Calculated properties

Q: What does Boltzmann equation in the hybrid HSE06 give for CrF2 in P21/c (remark: without scattering by spins)?
A: The lattice thermal conductivity anisotropy κ_max/κ_min at 300 K (HSE06) is 5, the HSE06 lattice thermal conductivity along the least conductive direction at 300 K is 2.04 W/m·K and the average κL at 300 K (HSE06, BTE) is 5.82 W/m·K.